- GeSi11 (space group Cm), neutral Si vacancy (site 9 of 11), 36-atom cell: HSE03 (remark: doubtful) total magnetization of the cell 2 μB
- w-boron nitride, S_N, 1 in 18: PBEsol (remark: doubtful) total magnetization of the cell 0.000 μB, maximum atom-resolved spin moment 0.000 μB
- 3R-molybdenum ditelluride, Fe_Mo, 25% Fe: optB88-vdW total magnetization of the cell 2 μB, maximum atom-resolved spin moment 2.026 μB
- LiNbO3-type TiMnO3, neutral V_Mn, 40-atom cell: LAK total magnetization of the cell 3 μB, maximum atom-resolved spin moment 4.401 μB